crystal	case	method	remark	C_Q(⁶⁷Zn) [MHz]
InGaZnO₄ with an amorphous structure	Zn atom (bonded to 5 O; 2.62 Å from the defect) at interstitial H (charge -1; as a hydroxyl; nearest metals Zn at 2.6 Å, Zn at 2.7 Å, In at 2.7 Å, Ga at 3.1 Å and Ga at 3.3 Å)	HSE06 on r²SCAN geometries	such values missed their lab check; a learned potential made the glass; metals trap two of the electrons, and in HSE06 such forms are almost never as stable as charge +1; includes a lasting rearrangement of the glass	19.6